DFT results

We ran HSE06 hybrid DFT on Ga on Al's site next to interstitial N in wurtzite AlN (space group P63mc) (charge +1, spin 1, about Cs symmetry, nucleus: N with 1 N at 1.27 Å and 2 Al at 1.88 Å, part of the defect, 1.27 Å from the atom with the most spin) and found that its site-projected net spin of p character (PAW sphere) is 0.536 electrons.
When the Ti–N complex (Ti_Hf–Nᵢ) in monoclinic hafnium(IV) oxide (charge +2, spin 1/2, about C1 symmetry, nucleus: O with 4 Hf at 2.08 to 2.26 Å, 2.46 Å from the atom with the most spin) is calculated with HSE06 hybrid DFT, the site-projected net spin of p character (PAW sphere) is 0.012 electrons.
When the C–N complex (C_O–N_O) in monoclinic zirconium(IV) oxide (space group P2₁/c) (charge 0, spin 1/2, on the O site with 4 Zr at a mean 2.21 Å and the O site with 3 Zr at a mean 2.09 Å, about C1 symmetry, nucleus: O with 4 Zr at 2.12 to 2.28 Å, 3.4 Å from the atom with the most spin) is calculated with HSE06 hybrid DFT (remark: this charge is never the stable one), the site-projected net spin of p character (PAW sphere) is 0.009 electrons.
We ran HSE06 hybrid DFT on the Y–O complex (Y_Al–Oᵢ) in α-aluminum(III) oxide (space group R3̄c) (charge -1, spin 1/2, about C1 symmetry, nucleus: O with 3 Al at 1.84 to 2.00 Å and 1 O at 1.86 Å, with the most spin) (remark: this charge is never the stable one) and found that its site-projected net spin of p character (PAW sphere) is 0.453 electrons.
When N on Ga's site in wurtzite GaN (space group P63mc) (charge -2, spin 1, about C1 symmetry, nucleus: N with 1 N at 1.27 Å and 1 Ga at 1.91 Å, part of the defect and with the most spin) is calculated with HSE06 hybrid DFT (remark: the state is in doubt; the ground state is unsure), the site-projected net spin of p character (PAW sphere) is 0.718 electrons.